Computed values

[r²SCAN ΔSCF on r²SCAN+rVV10 geometries] hydroxylated monoclinic HfO2(-111), with 2.3 terminal OH and 2.3 bridging OH per nm², surface Hf atom (bonded to 6 O, and to O of the adsorbate; 1.6 Å below the adsorbate-free surface's top heavy atom; one of 2 alike) beside the adsorbed product of the step O-H* + Ti(OiPr)4 → O-Ti(OiPr)3* + iPrOH, coverage 0.76 per nm² (remark: its lab check passed, but had no case like this; the product may have lower forms; less sure for a transition metal in a compound): ΔBE(Hf 4f7/2) vs. the substrate peak = 0.11 eV, Hf 4f7/2 initial-state shift vs. the substrate line = 0.03 eV, final-state component of the Hf 4f7/2 CLS (referenced to the substrate line) = 0.08 eV